the gas-phase reaction FeCp2 → FeCp + Cp was studied in PBE0-D3(BJ), where its Fe-C distance to the leaving ligand in the reactant equals 2.038 Å, its total Wiberg-Mayer bond order to the leaving ligand equals 1.65, its Bader charge on the leaving ligand in the reactant equals -0.39 e and its electronic dissociation energy to unrelaxed fragments equals 495 kJ/mol. Within PBE0-D3(BJ), the gas-phase reaction Fe(CO)4(PMe3) → Fe(CO)3(PMe3) + CO is found to have a Fe-C distance to the leaving ligand in the reactant of 1.771 Å, a total Wiberg-Mayer bond order to the leaving ligand of 0.82, a relaxed force constant of the bond that breaks of 324 N/m, a Bader charge on the leaving ligand in the reactant of -0.16 e and an electronic dissociation energy to unrelaxed fragments of 266 kJ/mol. Within PBE0-D3(BJ), the gas-phase reaction Fe(chd)(CO)3 → Fe(chd)(CO)2 + CO (chd: 1,3-cyclohexadiene) is found to have a Fe-C distance to the leaving ligand in the reactant of 1.771 Å, a total Wiberg-Mayer bond order to the leaving ligand of 0.85, a relaxed force constant of the bond that breaks of 304 N/m, a Bader charge on the leaving ligand in the reactant of -0.18 e and an electronic dissociation energy to unrelaxed fragments of 221 kJ/mol. the gas-phase reaction Fe(CO)3 → Fe(CO)2 + CO was studied in PBE0-D3(BJ), where its Fe-C distance to the leaving ligand in the reactant equals 1.838 Å, its total Wiberg-Mayer bond order to the leaving ligand equals 0.80, its relaxed force constant of the bond that breaks equals 224 N/m, its Bader charge on the leaving ligand in the reactant equals -0.24 e and its electronic dissociation energy to unrelaxed fragments equals 172 kJ/mol. the gas-phase reaction Fe(vtms)(CO)4 → Fe(vtms)(CO)3 + CO (vtms: vinyltrimethylsilane) was studied in PBE0-D3(BJ), where its Fe-C distance to the leaving ligand in the reactant equals 1.794 Å, its total Wiberg-Mayer bond order to the leaving ligand equals 0.75, its relaxed force constant of the bond that breaks equals 272 N/m, its Bader charge on the leaving ligand in the reactant equals -0.12 e and its electronic dissociation energy to unrelaxed fragments equals 187 kJ/mol. Within PBE0-D3(BJ), the gas-phase reaction Fe(CO)4(CNMe) → Fe(CO)3(CNMe) + CO (CNMe: methyl isocyanide) is found to have a Fe-C distance to the leaving ligand in the reactant of 1.782 Å, a total Wiberg-Mayer bond order to the leaving ligand of 0.81, a relaxed force constant of the bond that breaks of 309 N/m, a Bader charge on the leaving ligand in the reactant of -0.15 e and an electronic dissociation energy to unrelaxed fragments of 256 kJ/mol.